Computed values

[r2SCAN] InP (F-43m) with Sn on 6.25% of the In sites (1.2×10²¹ cm⁻³), periodic array of neutral dopants, at the undoped r2SCAN+rVV10 lattice, no spin-orbit coupling (remark: the same calculation in HSE06 missed its lab check): calculated shift in band-gap energy when the undoped host is given as many electrons, balanced by a uniform positive background charge = -0.018 eV
[PBEsol] Y,Ce-codoped polar orthorhombic (Pca2_1) HfO₂ with Y on 12.5% and Ce on 6.25% of the cation sites and compensating vacancies on 3.12% of the O sites, zero stress, one Hf₂₆Y₄Ce₂O₆₂ SQS supercell, coherent switching, oxygen moving across the cation planes, Pbcm pathway (remark: not checked against measurements; the polar phase is strongly distorted): barrier height for polarization switching = 205.4 meV per formula unit, ΔE(reversed − initial), same dopant site occupancy = 12.6 meV per formula unit, ferroelectric polarization P_s along c, half of the total reversal 2P_s = 81.6 μC/cm2